Calculated properties

spinel CuCr$_2$Se$_4$, (111) surface plane; r2SCAN meta-GGA; vacuum work function 4.83 eV
Ni2Si3 (P63/mmc), (10-13) surface, no spin; r2SCAN meta-GGA; vacuum work function 4.51 eV
ZrTe$_4$ (#124), (110) surface plane; r2SCAN meta-GGA; vacuum work function 4.59 eV
Hf$_4$NbN$_5$ (#87), (100) surface plane; r2SCAN meta-GGA; vacuum work function 2.53 eV
SrRhCd (#14), (102) surface plane; r2SCAN meta-GGA; vacuum work function 3.24 eV
Sc$_2$Fe$_3$Al (#166), (02$\bar{2}$1) surface plane; r2SCAN meta-GGA; vacuum work function 3.80 eV
Co2Al3 (I4/mmm), (001) surface; r2SCAN meta-GGA; vacuum work function 3.43 eV
CoNb$_3$Se$_6$ (#182), (0001) surface plane; r2SCAN meta-GGA; vacuum work function 4.56 eV
Ti$_4$Co$_3$ (#148), (10$\bar{1}$1) surface plane; r2SCAN meta-GGA; vacuum work function 3.50 eV
Ti$_7$Al$_6$ (#166), (20$\bar{2}$5) surface plane; r2SCAN meta-GGA; vacuum work function 3.94 eV
Gd$_3$Pd$_4$ (#148), (11$\bar{2}$0) surface plane; r2SCAN meta-GGA; vacuum work function 3.76 eV
Hg$_8$In (#12), (100) surface plane; r2SCAN+rVV10; vacuum work function 4.23 eV
Hg$_3$AsF$_6$ (#162), (10$\bar{1}$1) surface plane; r2SCAN+rVV10; vacuum work function 5.64 eV
Cu3Ag (P4/nmm), (001) surface; r2SCAN meta-GGA; vacuum work function 4.34 eV
L12 YPt$_3$, (221) surface plane; r2SCAN meta-GGA; vacuum work function 4.06 eV
Hf$_3$ZnSi$_3$ (#12), (20$\bar{1}$) surface plane; r2SCAN meta-GGA; vacuum work function 4.48 eV
Ti$_2$NbSn (#63), (001) surface plane; r2SCAN meta-GGA; vacuum work function 4.33 eV
Hf$_2$NiGa$_3$ (#166), (21$\bar{3}$1) surface plane; r2SCAN meta-GGA; vacuum work function 3.96 eV
SrCdBi2 (I4/mmm), (114) surface; r2SCAN+rVV10; vacuum work function 3.78 eV
TaW$_3$ (#71), (010) surface plane; r2SCAN+rVV10; vacuum work function 4.89 eV
ZrW$_7$ (#123), (111) surface plane; r2SCAN+rVV10; vacuum work function 4.35 eV
Pt$_2$ZnGa (#123), (101) surface plane; r2SCAN+rVV10; vacuum work function 4.92 eV
Sr$_3$Al$_2$Ge$_4$ (#12), (31$\bar{1}$) surface plane; r2SCAN meta-GGA; vacuum work function 3.60 eV
Ti$_3$VMo (#11), (10$\bar{2}$) surface plane; r2SCAN meta-GGA; vacuum work function 3.75 eV
V8Ni (I4/mmm), (301) surface, no spin; r2SCAN meta-GGA; vacuum work function 4.70 eV
L10 NiPt (P4/mmm), (101) surface; r2SCAN+rVV10; vacuum work function 5.09 eV
layered perovskite SRO214, (001) surface plane; r2SCAN meta-GGA; vacuum work function 2.39 eV
PdTe5 (P-3m1), (10-10) surface; r2SCAN meta-GGA; vacuum work function 4.78 eV
Ti2MnBe (Fm-3m), (111) surface, no spin; r2SCAN meta-GGA; vacuum work function 3.61 eV
Fe$_5$Al$_6$ (#71), (114) surface plane; r2SCAN+rVV10; vacuum work function 4.40 eV
YZr$_2$N$_2$ (#71), (011) surface plane; r2SCAN meta-GGA; vacuum work function 3.56 eV
Li4MgHg3 (Immm), (010) surface; r2SCAN meta-GGA; vacuum work function 3.49 eV